DFT results

| Crystal | Method | Barrier height [eV] | E_rxn [eV] |
|---|---|---|---|
| COF2 elimination from H2(H3C)Si–OCF3 | CCSD(T) at the basis limit | 1.486 | -0.070 |